DFT results

formula; symmetry; system; functional; remark; activation energy for vacancy-mediated diffusion at equilibrium, referenced to the most stable site [eV]
Re; P63/mmc; Ga impurity; PBEsol on r2SCAN geometries; the same calculation in r2SCAN missed its lab check on differences between solutes; 5.02
Al; Fm-3m; Ti impurity; optB86b-vdW on r2SCAN geometries; the same calculation in r2SCAN missed its lab check on differences between solutes; 1.96
Nb; Im-3m; K impurity; optB86b-vdW on r2SCAN geometries; the same calculation in r2SCAN missed its lab check on differences between solutes; 2.70
Os; P63/mmc; dissolved Ga; RPBE on r2SCAN geometries; the same calculation in r2SCAN missed its lab check on differences between solutes; 5.45
Ru; P63/mmc; Be impurity; PBEsol on r2SCAN geometries; the same calculation in r2SCAN missed its lab check on differences between solutes; 4.55
Ir; Fm-3m; dissolved K; DFT-r2SCAN; this method missed its lab check on differences between solutes; 3.40
W; Im-3m; La impurity; optB86b-vdW on r2SCAN geometries; "the same calculation in r2SCAN missed its lab check on differences between solutes; may not be converged with the cell's size; this route is in doubt"; 4.53
Ag; Fm-3m; Rh impurity; optB86b-vdW on r2SCAN geometries; the same calculation in r2SCAN missed its lab check on differences between solutes; 2.20
Hf; P63/mmc; dissolved La; DFT-r2SCAN; this method missed its lab check on differences between solutes; 3.19